A neutral O-site vacancy (site 8 of 8) in monoclinic O$_8$Ti$_3$Zr (space group Pm, #6) (24-atom cell) was studied in r²SCAN, where its mean outward NN displacement Δr around the defect equals 0.012 Å and its maximum host-atom displacement equals 0.208 Å. An isolated sheet of tetragonal CuO$_2$Sn (space group P4mm, #99) (1 layer) was studied in rev-vdW-DF2, where its work function Φ equals 5.32 eV. Al8C3Si3 (space group Cm) was studied in DFT-LDA, where its D(E) averaged from about 0.4 eV below to about 0.4 eV above E$_F$ equals 0.182 states/eV per atom. A sheet of HfPtS4 (space group P2/m) (2 layers) was studied in optB88-vdW (remark: doubtful: the cells may differ in a second way, such as a distortion that only some of them made, so their differences needn't come from the stated change), where its theoretical E$_g$^dir equals 1.151 eV.